Within DD-PBE0 on HSE06 geometries, Ca on Ga's site next to Si on Ga's site in beta-Ga2O3 in C2/m (charge +1, spin 1/2, on the Ga site with 4 O at a mean 1.84 Å and the Ga site with 6 O at a mean 2.00 Å, about C1 symmetry, nucleus: Ca with 6 O at 2.18 to 2.32 Å, part of the defect, 2.32 Å from the atom with the most spin) is found to have a calcium-43 NQCC of -3.14 MHz and an integrated spin magnetization in the atom's Voronoi volume of -0.002 electrons.

Within r²SCAN on HSE06 geometries, a Ca–H defect pair (Ca_Al–H_i) in aluminum nitride (charge +1, spin 1/2, about C1 symmetry, nucleus: Ca with 5 N at 2.17 to 2.86 Å, part of the defect, 2.24 Å from the atom with the most spin) is found to have a calcium-43 NQCC of -3.38 MHz and an integrated spin magnetization in the atom's Voronoi volume of 0.048 electrons.

Ca on Hf's site next to S on O's site in monoclinic HfO2 in P21/c (charge +1, spin 1/2, on the O site with 3 Hf at a mean 2.08 Å, about C1 symmetry, nucleus: Ca with 6 O at 2.15 to 2.42 Å and 1 S at 2.68 Å, part of the defect, 2.68 Å from the atom with the most spin) was studied in DD-PBE0 on HSE06 geometries (remark: this charge is never the stable one), where its calcium-43 NQCC equals -3.34 MHz and its integrated spin magnetization in the atom's Voronoi volume equals 0.020 electrons.